Computed values

Ca2MgS3 (010) surface (Immm, #71), film 13.8 angstroms in thickness by WC → EA 2.13 eV
In7AlP6As2 (R3m, #160), neutral P vacancy defect (site 6 of 6), cell size N_atoms = 48 by PBEsol (remark: doubtful) → net spin magnetic moment per cell 0.210 μB, maximum site-projected spin moment 0.015 μB